Calculated properties

Crystal  System  Method  Remark  Result
amorphous In-Ga oxide (In:Ga = 2:1)  O atom (bonded to 4 In; 3.52 Å from the defect) at interstitial H (charge +1; as a hydroxyl; nearest metals In at 2.5 Å, In at 2.7 Å, In at 2.7 Å, In at 2.8 Å and In at 2.9 Å)  LAK on r²SCAN geometries  such values missed their lab check; a learned potential made the glass  quadrupole coupling C_Q of ¹⁷O -3.51 MHz
amorphous In-Ga-Zn oxide (In:Ga:Zn = 1:2:1)  O atom (bonded to 1 In, 1 Ga and 1 Zn; 1.64 Å from the defect) at an O vacancy holding two H (charge +2; as one H on metal and a hydroxyl; the missing O was bonded to 1 In, 1 Ga and 1 Zn; nearest metals Zn at 1.9 Å, Ga at 2.1 Å, In at 2.9 Å, Ga at 3.3 Å and Ga at 3.3 Å)  HSE06 on r²SCAN geometries  such values missed their lab check; a learned potential made the glass  quadrupole coupling C_Q of ¹⁷O -4.38 MHz
bare La2O3(0001) in its hexagonal polymorph  ordered monolayer of the alcohol C10H5F17O (R-OH → RO* + H*, R = 1H,1H,2H,2H-perfluorodecyl, H* on a surface anion)  r²SCAN+rVV10 on rev-vdW-DF2 geometries  this kind of calculation missed its lab check; at one density or more, includes a rearrangement of the surface  packing density with the lowest energy per molecule (out of 2.49, 2.99 and 3.74) 3.74 molecules/nm²
bare Ir(111) surface  ordered monolayer of the phosphonic acid C18H39O3P (R-PO(OH)2 → RPO3* + H2, R = octadecyl)  r²SCAN+rVV10 on rev-vdW-DF2 geometries  this kind of calculation missed its lab check  packing density with the lowest energy per molecule (out of 3.93, 4.49 and 5.24) 4.49 molecules/nm²